When gaseous Cu(nacnac)(N2) (name: (N,N'-dimethyl-2,4-pentanediiminato)(dinitrogen)copper) is calculated with PBE0-D3(BJ)//ωB97X-D3(BJ) (remark: not checked against measurements), the ionization energy without geometry relaxation is 6.59 eV and the IE_ad is 6.51 eV.
When gaseous NbCl5(SMe2) (name: pentachloro(dimethyl sulfide)niobium) is calculated with ωB97M-V//ωB97X-D3(BJ) (remark: not checked against measurements), the ionization energy without geometry relaxation is 9.92 eV, the electron affinity (vertical) is 2.75 eV, the adiabatic electron affinity (EA_a) is 3.18 eV and the vertical detachment energy (VDE) of the anion is 3.42 eV.